DFT results

Within hybrid DFT (HSE06), MgGeAs2 in P3m1 is found to have a calculated E_gap of 0.00 eV.